(001) IrPTe surface (Pbca, #61), 12.2 Å film
functional: r2SCAN meta-GGA
valence band maximum below the vacuum level: 5.09 eV

Mg$_4$PdAg$_2$ (R$\bar{3}$m, #166)
functional: r2SCAN+SOC
average DOS within approximately ±0.4 eV of the Fermi level: 0.311 states/eV per atom

CoCu$_3$In$_6$ (P3m1, #156), neutral cobalt interstitial ($\mathrm{Co_{i}}$), 30-atom cell
functional: r2SCAN+rVV10
average DOS within approximately ±0.4 eV of the Fermi level: 0.311 states/eV per atom
spin polarization around the Fermi energy: -6.74 %
total spin moment per cell: 2.768 μB
largest single-site spin moment (m$_{max}$): 1.479 μB

TaMoAs$_2$ (P$\bar{3}$m1, #164), niobium on the molybdenum site ($\mathrm{Nb_{Mo}}$), 1 in 9
functional: r2SCAN+SOC
remark: doubtful: it includes the strain energy of another functional's geometry
substitution energy E$_{sub}$: -1.08 eV

Ga$_2$Al$_5$P$_4$Sb$_3$ (R3m, #160)
functional: HSE06 hybrid DFT
calculated largest energy gap near the Fermi level: 0.638 eV
calculated energy gap between occupied and unoccupied states: 0.638 eV

AlN (Fm-3m), Ge substituting for N, 1 in 27
functional: r2SCAN meta-GGA
substitution energy E$_{sub}$: 12.17 eV

Ba3HfTi2O9 (P-3m1), neutral Ba vacancy (site 2 of 2), 30-atom cell, from the pure elements
functional: SCAN+rVV10
remark: doubtful: it includes the strain energy of another functional's geometry
defect formation energy: 10.00 eV

(10$\bar{1}$1) Pd$_2$NiSn$_4$ surface (R$\bar{3}$m, #166), 14.4 Å film
functional: r2SCAN meta-GGA
specific surface energy: 0.83 J m-2

(100) beta-molybdenum monoboride surface, 9.4 Å film
functional: AM05
workfunction: 4.07 eV

MgYAl4 (Immm), (100) surface, 6.7 Å film
functional: DFT (PBEsol)
workfunction: 4.12 eV

Li$_2$IrSi$_3$ (P6$_3$/mmc, #194)
functional: DFT (PBEsol)
cell volume per atom: 14.0 Å3/atom

IrCo2Al (P4/mmm), (110) surface, 7.4 Å film
functional: MACE-MPA-0 (machine-learned potential)
specific surface energy: 2.17 J m-2